Task: estimate the PBE+D3(BJ) result for TaReS2Te2 [P-6m2].
Answer: formation enthalpy -0.27 eV atom⁻¹

Task: estimate the SevenNet-l3i5 (machine-learned potential) result for MgZnO2 [R-3m].
Answer: bulk modulus 161 GPa

Q: What does HSE06@PBE give for scheelite-type AgReO4 (+3.6% biaxial strain in the (100) plane)?
A: The calculated energy gap is 3.85 eV.

Task: estimate the GFN1-xTB (tight binding) result for In6P5As [P-4m2].
Answer: Voigt–Reuss–Hill shear modulus 22.87 GPa, aggregate Young's modulus Y (VRH) 61.43 GPa, elastic stiffness coefficient c11 101.0 GPa, elastic stiffness coefficient c12 39.81 GPa, elastic stiffness coefficient c13 54.75 GPa and elastic stiffness coefficient c33 85.64 GPa